Pa2CrSi2 (Cmmm, orthorhombic) was studied in r2SCAN meta-GGA, where its net magnetic moment equals 0.0 μB per atom.

α-RhBi4 was studied in r2SCAN+rVV10, where its net magnetic moment equals 0.0 μB per atom.

Within r2SCAN meta-GGA, YSc2Ge (P21/c) (remark: the magnetic order is undecided) is found to have a net magnetic moment of 0.3 μB per atom.

Within vdW-DF-cx, SiS2 (P42/nmc, tetragonal) is found to have a net magnetic moment of 0.0 μB per atom.

BaGeIrO6 (P312, trigonal) was studied in r2SCAN meta-GGA (remark: the magnetic order is undecided), where its net magnetic moment equals 0.0 μB per atom.

V2GaSn (P4/mmm, tetragonal) was studied in r2SCAN meta-GGA, where its net magnetic moment equals 0.0 μB per atom.

Ti3O4(SO4)2 (Cccm, orthorhombic) was studied in r2SCAN+U+rVV10, where its net magnetic moment equals 0.0 μB per atom.

Within r2SCAN meta-GGA, YVCo3 (R-3m, rhombohedral) (remark: the magnetic order is undecided) is found to have a net magnetic moment of 0.4 μB per atom.

Within r2SCAN meta-GGA, TiCrB4 (P6/mmm, hexagonal) is found to have a net magnetic moment of 0.3 μB per atom.

Within r2SCAN+U+rVV10, MnF3 (P212121, orthorhombic) is found to have a net magnetic moment of 1.0 μB per atom.

Within r2SCAN+U, Fe3GaO6 (C2/m, monoclinic) is found to have a net magnetic moment of 0.0 μB per atom.

AlSnO2 (P1) was studied in r2SCAN+rVV10, where its net magnetic moment equals 0.0 μB per atom.

Within r2SCAN meta-GGA, Fe2TiSb (Fm-3m, cubic) is found to have a net magnetic moment of 0.0 μB per atom.

Within r2SCAN meta-GGA, LaTiGe3 (P63/mmc, hexagonal) is found to have a net magnetic moment of 0.0 μB per atom.

CaV4CoInSi (Pmm2) was studied in r2SCAN meta-GGA (remark: the magnetic order is undecided), where its net magnetic moment equals 0.1 μB per atom.

Within r2SCAN meta-GGA, SrYAlTiO6 (P21, monoclinic) is found to have a net magnetic moment of 0.0 μB per atom.

YCdAsO (P4/nmm, tetragonal) was studied in HSE06 hybrid DFT, where its net magnetic moment equals 0.0 μB per atom.

RbBa2BiTe (Pnma) was studied in r2SCAN+rVV10, where its net magnetic moment equals 0.0 μB per atom.

Mg2Fe2Se5 (C2/m, monoclinic) was studied in r2SCAN+rVV10, where its net magnetic moment equals 0.0 μB per atom.

Within r2SCAN+U, HfV4O6 (Pnma, orthorhombic) is found to have a net magnetic moment of 0.0 μB per atom.

Within r2SCAN meta-GGA, Y7Ge (P21/c) (remark: the magnetic order is undecided) is found to have a net magnetic moment of 0.5 μB per atom.

Within r2SCAN+rVV10, Cr2RuSb6 (I4/mmm, tetragonal) (remark: the magnetic order is undecided) is found to have a net magnetic moment of 0.0 μB per atom.

Al2SeF4 (Cmmm, orthorhombic) was studied in r2SCAN+rVV10, where its net magnetic moment equals 0.0 μB per atom.

Within r2SCAN meta-GGA, NbCrSn4 (F222, orthorhombic) is found to have a net magnetic moment of 0.0 μB per atom.